{"formula": "BaAsS2", "sg": "P21/c", "xc": "r2SCAN + SOC", "relaxation-time-normalized electrical conductivity of the undoped crystal at 900 K [×10¹⁸ per Ω m s]": 0.00099}